First-principles data

CsCl-type BaTe, at 6 GPa | r2SCAN+D3(BJ) | calculated band gap 0.7 eV